Computed values

Formula, Symmetry, Functional, Result
AuCuZr4, "P4/mmm, no. 123", r²SCAN, "ħω_p (intraband, unscreened) 3.34 eV; lowest unscreened intraband plasma energy over electric-field directions 2.97 eV; lowest plasmon excitation energy 13.75 eV; solar absorptance of an opaque sample 40 %; fraction of daylight transmitted by a 10-nm-thick film 17 %; width of the hyperbolic frequency range 0.00 eV"
CrMoHf, "Imma, no. 74", r²SCAN, maximum sphere-projected spin moment 1.91 Bohr magnetons; energy by which the best altermagnetic configuration is favored over the best non-altermagnetic one -31 meV per magnetic atom